Calculated properties

SiO$_2$/Si(001), mean line of the regular Si atoms inside the amorphous SiO2 in a stack by PBEsol ΔSCF on HSE06 geometries (remark: one small model of the interface; includes this model's interface dipole) → core-level Si 2p binding energy (from the valence band maximum of Si, calibrated to one measured line) 103.43 eV
CuCl$_2$ (bulk) (C2/m), etch reaction CuCl2(s) + 2 NMe3(g) → CuCl2(NMe3)2(g) by RPBE//r²SCAN+rVV10 (remark: only r2SCAN+rVV10 has a lab check's verdict) → overall reaction energy per atom removed -0.51 eV
an isolated pair of neutral Sb and Tl atoms, lowest electronic state found by scalar-relativistic r²SCAN → energy of the next electron configuration found above the lowest (0.4 Å apart) 0.90 eV, energy of the next electron configuration found above the lowest (0.45 Å apart) 0.04 eV, energy of the next electron configuration found above the lowest (0.5 Å apart) 0.16 eV, energy of the next electron configuration found above the lowest (0.7 Å apart) 0.50 eV, energy of the next electron configuration found above the lowest (0.8 Å apart) 0.20 eV, energy of the next electron configuration found above the lowest (0.9 Å apart) 0.71 eV
ZnF$_2$(110), ligand transfer F* + AlCl(CH3)2 → Cl* + AlF(CH3)2, which hands Cl to a top Zn atom (originally bonded to 5 F), 1.65 nm² cell by r²SCAN+rVV10 → zero-point correction to the activation barrier (from the adsorbed state) 0.00 eV, zero-point correction to the transition-state energy (relative to the separated reactants) 0.07 eV, zero-point correction to the adsorption energy before reaction 0.07 eV
reaction HCHO(a) → CH$_2$(a) + O(a) on PtSi(011), Si termination, b < a < c axis convention by harmonic transition-state theory on RPBE//rev-vdW-DF2 → log10 of the forward rate constant in s⁻¹ (200 °C) 2.9, log10 of the forward rate constant in s⁻¹ (300 °C) 4.8, log10 of the forward rate constant in s⁻¹ (400 °C) 6.2, log10 of the reaction probability per collision from the gas (300 °C) -0.3
wurtzite GaN, fluorine substituting for nitrogen, charge +2, C3v symmetry by PBEsol at r²SCAN's lattice → mean distance from F to 4 Ga neighbours (for the defect's F, 72-site cell, one k-point) 2.212 Å
the reaction CuI* + Si(CH3)3* → Cu* + SiI(CH3)3* on Cu(111) by harmonic transition-state theory on optB88-vdW//rev-vdW-DF2 (remark: the same calculation in rev-vdW-DF2 missed its lab check on barriers; close to its periodic image, so may depend on the cell's size; the saddle is only one stage's, and another may be higher; DFT didn't follow the whole path) → log10 of the forward rate constant in s⁻¹ (200 °C, per site at unit coverages) -1.6, log10 of the forward rate constant in s⁻¹ (300 °C, per site at unit coverages) 0.9, log10 of the forward rate constant in s⁻¹ (400 °C, per site at unit coverages) 2.7, log10 of the backward rate constant in s⁻¹ (300 °C, per site at unit coverages) 6.3
BH(ads) → B(ads) + H(ads) on Mo(110) at 10.7 nm⁻² F precoverage, 1.12 nm² cell by RPBE//rev-vdW-DF2 (remark: not checked against measurements; the layer rearranges into a higher form than its reference, and a lower one may exist; the layer has a lower arrangement that the search missed) → reaction energy (each species adsorbed separately) 0.21 eV